DFT results

F$_{8}$PbSr$_{3}$ (space group I4/mmm) by r2SCAN → mean Bader basin volume (Sr) 16.5 Å³, mean Bader basin volume (Pb) 20.7 Å³, mean Bader basin volume (F) 15.6 Å³
Mg14ZnAlO16 (space group Pmmm) by r2SCAN → mean Bader basin volume (Mg) 4.5 Å³, mean Bader basin volume (Zn) 11.3 Å³, mean Bader basin volume (Al) 3.4 Å³, mean Bader basin volume (O) 14.0 Å³
Ca$_{2}$Ge$_{3}$Ir$_{4}$Si (space group P-4m2) by r2SCAN → mean Bader basin volume (Ca) 12.9 Å³, mean Bader basin volume (Ir) 23.5 Å³, mean Bader basin volume (Ge) 15.0 Å³, mean Bader basin volume (Si) 12.0 Å³
Fe$_{2}$La$_{4}$Mg$_{3}$ (space group P2/m) by r2SCAN → mean Bader basin volume (La) 29.5 Å³, mean Bader basin volume (Mg) 26.6 Å³, mean Bader basin volume (Fe) 26.9 Å³
Y4Ir3Ga (space group Pmm2) by r2SCAN → mean Bader basin volume (Y) 15.8 Å³, mean Bader basin volume (Ir) 29.6 Å³, mean Bader basin volume (Ga) 24.0 Å³
La3GaSi (space group P21/m) by r2SCAN → mean Bader basin volume (La) 26.6 Å³, mean Bader basin volume (Ga) 30.0 Å³, mean Bader basin volume (Si) 30.8 Å³
B$_{4}$In$_{2}$Ir$_{5}$ (space group Cm) by r2SCAN → mean Bader basin volume (Ir) 17.3 Å³, mean Bader basin volume (In) 15.7 Å³, mean Bader basin volume (B) 7.3 Å³
AuGa$_{12}$Y$_{3}$ (space group P4/mmm) by r2SCAN → mean Bader basin volume (Y) 15.5 Å³, mean Bader basin volume (Au) 21.7 Å³, mean Bader basin volume (Ga) 19.5 Å³